Simulation summary

gaseous NiCl2(OH2), name: aquadichloronickel / binary-encounter-Bethe (BEB) theory on G0W0 levels//ωB97X-D3(BJ) (remark: not checked against measurements) / electron-impact TICS at 12 eV: 0.270 Å² / electron-impact TICS at 15 eV: 1.82 Å² / electron-impact TICS at 20 eV: 4.38 Å² / electron-impact TICS at 30 eV: 8.02 Å² / electron-impact TICS at 50 eV: 11.3 Å² / electron-impact TICS at 70 eV: 12.2 Å²